When the (Al_La + Hf_La) complex in A-lanthanum oxide (lowest-energy configuration for each charge state) is calculated with DD-r²SCAN (remark: not checked against measurements), the charge-state -1 relaxation volume, Fermi level pinned to the valence band edge is -7.4 Å3, the charge-state -1 relaxation volume, Fermi level pinned to the conduction band edge is -7.9 Å3, the strain derivative of the defect formation energy, dE_f/dε, for biaxial tension in the (001) plane, q = -1, EF at the VBM is 218 meV/%, the lowest slope of formation energy vs. tensile strain among defect orientations, uniaxial stress along [100], charge -1, Fermi level at the valence band maximum is -33 meV/% and the strain coefficient of the formation energy (tension positive) for uniaxial loading along [100] with free lateral relaxation, most positive over orientations, charge -1, Fermi level at EV is 79 meV/%. When an In atom (bonded to 6 O; 2.90 Å from the defect) at interstitial H (charge +1; as a hydroxyl; nearest metals Ga at 2.4 Å, In at 2.6 Å, In at 2.8 Å, In at 2.9 Å and Zn at 3.2 Å) in amorphous multicomponent oxide with In, Ga and Zn cations in a mole ratio of 10:1:1 is calculated with r2SCAN meta-GGA (remark: such values missed their lab check, which had only other elements; a learned potential made the glass; includes a lasting rearrangement of the glass), the ¹¹⁵In quadrupolar coupling constant C_Q is 191 MHz and the EFG asymmetry parameter η is 0.50. When α-quartz SiO2(10-10) with 7.6 vicinal silanols per nm² (1.31 nm² supercell) is calculated with r²SCAN+rVV10, the valence band maximum of the slab's upper half relative to vacuum is -8.49 eV and the conduction band edge of the slab's upper half on the absolute (vacuum) scale is -2.05 eV. When the etch step (*Sb)2GaF → the surface without it + GaF(g) (GaF leaving; once the site has reacted with 1 HF) on GaSb(110) at zero adsorbate coverage (1.58 nm² supercell) is calculated with HSE06-D3(BJ)//r²SCAN+rVV10 (remark: not checked against measurements; a lower path may exist; it's only for a move to another site; the saddle may be that of another motion), the Ea is 1.68 eV, the barrier for the reverse step, starting from the adsorbed products is 1.10 eV and the overall energy barrier, desorption included (largest energy rise from any state to any later state) is 1.76 eV. We ran r2SCAN meta-GGA on the (P_Si + Si_Hf) complex in hafnium silicate (HfSiO4) in #141 (in the q = -1 charge state) (remark: such values missed their lab check, which had only other elements) and found that its initial-state Hf 4f core-level binding energy shift relative to the pristine crystal for an atom 2.8 Å from the defect center is -0.39 eV, its initial-state Hf 4f core-level binding energy shift relative to the pristine crystal for an atom 3.7 Å from the defect center is -0.79 eV and its initial-state Hf 4f core-level binding energy shift relative to the pristine crystal for an atom 4.2 Å from the defect center is -0.06 eV. We ran ωB97M-V/SMD//B3LYP-D4 on the oxidation of the germanium model compound Ge(OH)2F–GeH3 at its Ge–Ge bond with AcOOH in water (3 additional explicit water molecules, 1 M etchant, stepwise oxidation) (remark: this method missed its lab check; probably too high, as this functional overestimates saddles with a long O-O bond; ωB97M-V's barriers for Ge and SiGe are far above those from measured etch rates) and found that its Gibbs free energy barrier at 25 °C (largest rise from the reactants or any preceding minimum) is 108.5 kJ mol⁻¹, its log10 of the per-bond transition state theory rate in s⁻¹ at 25 °C in 1 M etchant is -6.2 and its log10 of the dilute-limit bimolecular TST rate constant per bond in M⁻¹ s⁻¹ at 25 °C is -6.2. We ran transition-state theory on r²SCAN+rVV10 on a lone Mg adatom at a square-microfaceted A step on Zn(0001) (remark: this method missed its lab check on barriers) and found that its hop frequency per pathway along the bottom of the step at 25 °C is 6e+10 s⁻¹ and its hop frequency per pathway along the bottom of the step at 100 °C is 1.3e+11 s⁻¹. We ran transition-state theory on r²SCAN+rVV10 on the etch step (*Ge)2(*GeH)Ge(OCH3) + H2O(g) → (*Ge)2Ge(OCH3)(OH) + *GeH2 (H2O breaking the Ge-Ge dimer bond) on Ge(100)-2×1 with the dangling bond of every dimer atom saturated by one H (cell area 1.28 nm²) (remark: this method missed its lab check on barriers) and found that its common logarithm of the rate in s⁻¹ per empty site for crossing the barrier from the gas at 1 Torr and 25 °C is -12.1, its common logarithm of the rate in s⁻¹ per empty site for crossing the barrier from the gas at 1 Torr and 250 °C is -5.7, its common logarithm of the rate in s⁻¹ per empty site for crossing the barrier from the gas at 1 Torr and 600 °C is -2.1, its decadic logarithm of the barrier-crossing rate constant in s⁻¹ from the adsorbed state at 25 °C is -9.1, its decadic logarithm of the barrier-crossing rate constant in s⁻¹ from the adsorbed state at 250 °C is 0.0 and its decadic logarithm of the barrier-crossing rate constant in s⁻¹ from the adsorbed state at 600 °C is 4.8. We ran r²SCAN+rVV10 on the etch reaction FeF3(s) + 2 Hacac(g) → FeF(acac)2(g) + 2 HF(g) of bulk FeF3 in R-3c and found that its overall energy of reaction per atom etched is 1.74 eV. We ran r²SCAN+rVV10 on cluster of 6 Re atoms on Ti(0001) (lowest-energy isomer identified, without surface reaction) (remark: this method missed its lab check; a larger cell may hold a lower, longer shape; the slab's magnetism may be an artefact) and found that its cluster binding energy per atom vs. separated adatoms on the surface (positive = bound) is 0.65 eV, its E_(N−1) + E1 − EN (adsorbed clusters and isolated adatom) is 0.86 eV, its energy per atom above the bulk-metal reference is 1.10 eV, its per-atom atomisation energy of the adsorbed cluster into gas-phase atoms, leaving the clean slab is 6.86 eV, its binding energy relative to separate adsorbed clusters of 4 and 2 atoms (positive if bound) is 1.28 eV and its binding energy relative to separate adsorbed clusters of 3 and 3 atoms (positive if bound) is 1.78 eV. When a Ga atom (neighbours O at 1.86, 1.90, 1.90, 1.91 and 2.05 Å; nearest metal Ga at 2.67 Å; 2.1 Å from the defect) at an O vacancy (charge +2; the missing O was bonded to 3 Ga; nearest metals Ga at 2.1 Å, Ga at 2.5 Å, Ga at 2.8 Å, Ga at 3.1 Å and Ga at 3.2 Å) in amorphous In-Ga-O with In:Ga = 1:5 is calculated with r²SCAN ΔSCF (remark: not checked against measurements; a learned potential made the glass; without the cell's charged background, about 0.2 eV higher per unit of positive charge), the Ga 2p core-level binding energy shift relative to the Ga average in the defect-free film is 0.00 eV. We ran rev-vdW-DF2 on subsurface interstitial B under the Ru(10-11) surface (1.5 B atoms/nm², most stable site 2.15 to 4.3 Å deep) (remark: this method missed its lab check on pure metals) and found that its incorporation energy of B with μ_B = E(BH3) − 3/2 E(H2) (gas-phase molecules, negative when exothermic) is -0.18 eV and its energy difference ΔE with respect to B at the surface adsorption site is 2.05 eV. When the reaction Ni(Me-amd)2* → Ni(CH3NC(CH3)NCH2)(Me-amd)* + H* on Al/Ni-terminated NiAl(110) precovered with 2.4 Me-amd per nm² (1.64 nm² cell, Me-amd: N,N'-dimethylacetamidinate) is calculated with harmonic transition-state theory on optB88-vdW//rev-vdW-DF2 (remark: the same calculation in rev-vdW-DF2 missed its lab check on clean surfaces' barriers; an adsorbed state may be short-lived; may be too fast, as any rise to the separated fragments isn't counted), the log10 k_fwd (s⁻¹) at 200 °C is -0.3, the log10 k_fwd (s⁻¹) at 300 °C is 2.0 and the log10 k_fwd (s⁻¹) at 400 °C is 3.6. We ran rev-vdW-DF2 on r²SCAN+rVV10 geometries on the reaction Nb-O + CH3OH → Nb-OCH3 + H-O of one molecule with one Nb-O bond in a-Nb2O5 (representative scissile bond of 2.15 Å, attacked Nb center 6-fold coordinated by O, departing O 3-fold by Nb, angled 118° and 131° from that bond) (remark: the same calculation in r2SCAN+rVV10 missed its lab check on reaction energies; a learned potential made the glass; other bonds change too; the search is unsure in glasses with a metal; the attacked bond doesn't fully break) and found that its energy of reaction from the separated gas molecule and glass, negative when energetically favored is 0.96 eV. We ran HSE06 on HSE06+D3(BJ) geometries on a W atom (bonded to 1 H at 1.86 Å and 5 Se at 2.50 to 2.53 Å; bonded to the added H; 3.1 Å into the monolayer WSe2 from the other interface) at a Se vacancy with added 2 H (charge -1; spin moment 1 μB; 2.0 Å into the monolayer WSe2 from the interface) in a stack of a-HfO2/ML-WSe2 (remark: one small model of the interface) and found that its IAO partial charge on W in the ground state is 0.33 e. When a free-standing (-201) film of 6 cation layers cut from β (C2/m) Ga2O3 (indexed on a 12.2 × 3.0 × 5.8 Å cell, 2×1 cell, with 1 × (O replaced by 2 Cl) on each face per 45 Å² cell) is calculated with r²SCAN+rVV10 (remark: not checked against measurements), the average cation–Cl bond length for surface Cl coordinated to 1 cation is 2.12 angstrom, the mean QTAIM charge of surface chlorine bonded to 1 cation is -0.57 e, the average bond length of 3-fold coordinated surface Cl is 2.45 angstrom, the average Bader charge of surface Cl_3c is -0.59 e, the average bond length of 3-fold coordinated surface O is 1.88 angstrom and the average Bader charge of surface O_3c is -1.28 e. We ran RPBE on r²SCAN+rVV10 geometries on a ferroelectric orthorhombic (Pca2_1) HfO2 (001) film sandwiched between short-circuited NiO2-terminated LaNiO3(001) electrodes (film of 8 cation planes, cubic perovskite LaNiO3 strained to match the film, sharp interfaces with a single domain, polarization referenced to cubic fluorite) (remark: the same calculation in r2SCAN+rVV10 missed its lab check; the electrode is strained by up to 6.6%; an electrode reconstructed; sensitive to spin; a band edge is near the Fermi level in r2SCAN+rVV10, so carriers may spill into the film; includes any change in the interface's bonding) and found that its switching-induced shift of the electron injection barrier (P away from minus toward the electrode) is 0.05 eV. We ran spin-polarized r²SCAN+rVV10 on geometries relaxed without spin on the Mo(110)/w-Al0.67Sc0.33N(0001)/Mo(110) capacitor in short circuit (8 cation planes thick, ordered alloy with zigzag chains of the rarer cation, bcc Mo strained to fit the film, single domain, with Ti in place of the metal of the electrode's first plane at its top interface) (remark: not checked against measurements; an interface reacted; an energy is sensitive to the k-mesh) and found that its ΔE (Pup state minus P_down state) is 0.99 J m⁻². We ran r²SCAN+rVV10//rev-vdW-DF2 on Ir(MeCp)(cod) adsorbed on Ir(211) precovered with 7.7 CO per nm² (1.82 nm² cell, cod: 1,5-cyclooctadiene) (remark: the same calculation in rev-vdW-DF2 missed its lab check on clean surfaces) and found that its adsorbate binding energy (negative = attractive) is -1.85 eV. When a vacancy of Te next to interstitial H in ZnTe in F-43m (charge +1, C2v symmetry, further mode above the host's phonon bands: the only one, largest on a Zn with 3 Te as neighbours) is calculated with r2SCAN meta-GGA, the harmonic frequency is 219 cm-1. When polar orthorhombic (Pca21) Hf0.75Zr0.25O2 with Gd on 6.25% of the cation sites and compensating vacancies on 1.56% of the O sites (fully relaxed (zero stress), one Hf23Zr7Gd2O63 SQS realization, single ferroelectric domain, Voigt axes 1 ∥ long lattice vector and 3 ∥ P counted from fluorite) is calculated with DFT-LDA (remark: not checked against measurements), the piezoelectric coefficient d33 is -3.0 pm/V, the piezoelectric coefficient d31 is -0.5 pm/V, the piezoelectric coefficient d32 is -2.4 pm/V, the piezoelectric coefficient d15 is -1.2 pm/V, the piezoelectric coefficient d24 is 8.1 pm/V and the effective d33,f of a film clamped by its substrate, along c is -4.06 pm/V. We ran LAK on r²SCAN geometries on an O atom (bonded to 1 In and 3 Zn; to 1 In and 4 Zn without the defect; 3.28 Å from the defect) at an O vacancy holding one H (charge -1; as H on metal; the missing O was bonded to 1 In and 3 Zn; nearest metals Zn at 1.9 Å, Zn at 2.0 Å, Zn at 2.1 Å, In at 2.2 Å and Zn at 3.1 Å) in amorphous In-Zn-O with In:Zn = 1:3 (remark: such values missed their lab check; a learned potential made the glass; it may ionize in a larger cell; metals trap two of the electrons, and in HSE06 such forms are almost never as stable as charge +1) and found that its ¹⁷O quadrupole coupling constant (C_Q) is 2.04 MHz. We ran harmonic transition-state theory on r²SCAN+rVV10//rev-vdW-DF2 on the reaction Mo(CO)* → Mo* + CO* on Mo/Si-terminated tetragonal MoSi2(110) (remark: the same calculation in rev-vdW-DF2 missed its lab check on barriers) and found that its log10 k_fwd (s⁻¹) at 200 °C is 12.1, its log10 k_fwd (s⁻¹) at 300 °C is 12.3, its log10 k_fwd (s⁻¹) at 400 °C is 12.3 and its log10 of the reverse reaction rate per site in s⁻¹ at unit coverages and 300 °C is 11.8. When a struck Si lattice atom in silicon carbide (SiC) in #186 (4H, one of the inequivalent sites, 4 bonds to C, 192-atom cell, T = 0 K, recoil ~3° off [000-1], 68° off the vector to a bonded neighbor, impact parameter b = 0.2 Å for C lying 3.1 Å ahead, E_PKA = 42.8 eV, single run) is calculated with HSE06 on r²SCAN geometries (remark: not checked against measurements), the maximum potential energy along the trajectory relative to the perfect crystal is 31.26 eV. We ran PBE0-D3(BJ)/SMD//B3LYP-D4 on Si nitride Si-N bond cleavage by H2PO4⁻ (Si(NH2)2F-N(SiH3)2 cluster, aqueous phase) (3 additional explicit water molecules, 1 M etchant, associative mechanism) (remark: this method missed its lab check; probably overstates the barrier, as another protonated group would leave first; ωB97M-V's Si-N barriers are far below those from measured etch rates) and found that its Gibbs free energy barrier at 25 °C (largest rise from the reactants or any preceding minimum) is 50.4 kJ mol⁻¹ and its log10 of the per-bond transition state theory rate in s⁻¹ at 25 °C in 1 M etchant is 4.0. When interstitial hydrogen in amorphous indium hafnium zinc oxide (In:Hf:Zn = 3:1:2) is calculated with r2SCAN meta-GGA (remark: a learned potential made the glass; not checked against measurements; the RPA puts such levels lower in energy; some of its traps are shallow in r2SCAN, and may ionise in a larger cell), the standard deviation across samples of the thermodynamic (+1/-1) transition level, each charge state at its most stable site is 0.20 eV. When Cr on W's site in WC in P-6m2 is calculated with r2SCAN meta-GGA (remark: not checked against measurements), the solution energy of Cr relative to bulk Cr and bulk W is 1.04 eV. We ran ωB97M-V/SMD//B3LYP-D4 on aqueous-phase oxidative attack of H2SO5 on the Ge–Ge bond of a Ge(GeH3)3-GeH3 cluster representing germanium (3 additional explicit water molecules, 1 M preassociated etchant, single-step oxidation) (remark: this method missed its lab check; probably too high, as this functional overestimates saddles with a long O-O bond; ωB97M-V's barriers for Ge and SiGe are far above those from measured etch rates) and found that its Gibbs free energy barrier at 25 °C (largest rise from the reactants or any preceding minimum) is 142.5 kJ mol⁻¹ and its log10 k (Eyring, per bond, k in s⁻¹, 25 °C, 1 M preassociated etchant) is -12.2. We ran HSE06 on r²SCAN geometries on cadmium on the zinc sublattice at a threading screw dislocation with b = [0001] in zinc oxide (ZnO) in #186 (b = [0001], u = [0001], lowest-energy core of those found, linear defect density 1/(10.4 Å)) (remark: not checked against measurements) and found that its most stable charge state at the dislocation core with the Fermi level at mid-gap is 0.00 e, its thermodynamically stable defect charge state in bulk, midgap Fermi level is 0.00 e and its +2/0 charge-state transition energy at the dislocation core, referenced to the bulk valence band edge is 0.47 eV. When adsorbed CF2C(O)CHC(CF3)O → adsorbed CF3C(O)CHC(CF)O + adsorbed F on θ-CuAl2(101) with Al/Cu termination is calculated with rev-vdW-DF2 (remark: not checked against measurements), the energy of reaction with all species adsorbed separately is -2.23 eV. When F on O's site next to Li on Zn's site in InGaZnO4 in P2/m (with its cations ordered, on the O site with 3 In + 1 Zn neighbours at a mean 2.12 Å, net spin 2 μB at charge +2 and 1 μB at charge +1) is calculated with HISS (remark: such values missed their lab check), the energy of the effective phonon mode at charge +2, 1D configuration coordinate for the +2/+1 transition is 31 meV, the energy released on relaxing charge state +1 from the equilibrium geometry of charge state +2 to its own is 1.43 eV, the Huang–Rhys factor in charge state +1, starting from the geometry of charge state +2 is 38, the energy of the effective phonon mode at charge +1, 1D configuration coordinate for the +2/+1 transition is 35 meV and the full width at half maximum of the emission band at 0 K for electron capture at charge +2 is 0.56 eV. When the recoil ejection of Al from the surface of O-modified Al(111) (14.5 O nm⁻² added to the bare surface) (kick along the outward normal to Al, 9 Al-Al and 3 Al-O bonds to the surface, 0.72 Å below the highest atom, 0.83 nm² cell at 0 K, one trajectory at 10.19 eV recoil) is calculated with r²SCAN molecular dynamics, the Al rise (t = 6.4 fs) is 0.54 angstrom, the Al rise (t = 13.06 fs) is 1.08 angstrom, the Al rise (t = 18.69 fs) is 1.53 angstrom, the Al rise (t = 25.83 fs) is 2.06 angstrom, the Al rise (t = 32.57 fs) is 2.51 angstrom and the Al rise (t = 42.06 fs) is 3.04 angstrom.